Simulation summary

When a Ga atom (bonded to 4 O; 2.81 Å from the defect) at an O vacancy holding one H (charge +1; as H on metal; the missing O was bonded to 2 Ga and 1 Zn; nearest metals Ga at 1.6 Å, Zn at 2.3 Å, Ga at 2.8 Å, Ga at 2.8 Å and Ga at 3.2 Å) in a-Ga-Zn-O (cation ratio Ga:Zn = 5:1) is calculated with DFT-r2SCAN (remark: such values missed their lab check; a learned potential made the glass), the C_Q (e²qQ/h) of ⁷¹Ga is 29.1 MHz and the quadrupolar asymmetry is 0.68.

When a Ga atom (bonded to 4 O at 1.80 to 1.88 Å) (the lower in coupling of 2 such) in a-Ga-Zn-O (cation ratio Ga:Zn = 2:1) (quenched, defect-free, sample ID 4) is calculated with DFT-r2SCAN (remark: such values missed their lab check; a learned potential made the glass), the C_Q (e²qQ/h) of ⁷¹Ga is -10.6 MHz and the quadrupolar asymmetry is 0.18.

We ran DFT-r2SCAN on a Ga atom (bonded to 4 O at 1.83 to 1.89 Å) (the 2nd highest in coupling of 3 such) in a-Ga-Zn-O (cation ratio Ga:Zn = 1:1) (quenched, defect-free, sample ID 7) (remark: such values missed their lab check; a learned potential made the glass) and found that its C_Q (e²qQ/h) of ⁷¹Ga is 14.9 MHz and its quadrupolar asymmetry is 0.58.

We ran LAK on r2SCAN geometries on a Ga atom (bonded to 5 O; to 4 O without the defect; 3.81 Å from the defect) at interstitial H (charge -1; as H on metal; nearest metals Ga at 1.6 Å, Zn at 1.8 Å, Ga at 2.8 Å, Ga at 2.9 Å and Ga at 3.0 Å) in non-crystalline In–Ga–Zn oxide with [In]:[Ga]:[Zn] = 1:4:1 (remark: such values missed their lab check; a learned potential made the glass; usually not the lowest form at this charge) and found that its C_Q (e²qQ/h) of ⁷¹Ga is -20.8 MHz.

We ran LAK on r2SCAN geometries on a Ga atom (bonded to 5 O; 3.39 Å from the defect) at an O vacancy (charge 0; the missing O was bonded to 2 In and 1 Ga; nearest metals Ga at 1.5 Å, In at 1.8 Å, In at 2.3 Å, Ga at 3.4 Å and Ga at 3.4 Å) in a-In-Ga-O (cation ratio In:Ga = 1:2) (remark: such values missed their lab check; a learned potential made the glass) and found that its C_Q (e²qQ/h) of ⁷¹Ga is 22.7 MHz.

We ran LAK on r2SCAN geometries on a Ga atom (bonded to 4 O; 2.75 Å from the defect) at an O vacancy (charge +2; the missing O was bonded to 3 Ga; nearest metals Ga at 1.9 Å, Ga at 2.4 Å, Ga at 2.7 Å, Ga at 3.0 Å and Ga at 3.2 Å) in glassy Ga<sub>2</sub>O<sub>3</sub> (remark: such values missed their lab check; a learned potential made the glass) and found that its C_Q (e²qQ/h) of ⁷¹Ga is -9.4 MHz.

When a Ga atom (bonded to 4 O; 2.76 Å from the defect) at an O vacancy (charge +2; the missing O was bonded to 1 In and 2 Ga; nearest metals Ga at 2.2 Å, In at 2.2 Å, Ga at 2.8 Å, Zn at 3.0 Å and In at 3.1 Å) in non-crystalline In–Ga–Zn oxide with [In]:[Ga]:[Zn] = 2:3:1 is calculated with LAK on r2SCAN geometries (remark: such values missed their lab check; a learned potential made the glass), the C_Q (e²qQ/h) of ⁷¹Ga is 27.1 MHz.

We ran HSE06 on r2SCAN geometries on a Ga atom (bonded to 5 O at 1.82 to 1.96 Å) in a-In-Ga-O (cation ratio In:Ga = 1:5) (quenched, defect-free, sample ID 5) (remark: such values missed their lab check; a learned potential made the glass) and found that its C_Q (e²qQ/h) of ⁷¹Ga is 17.7 MHz.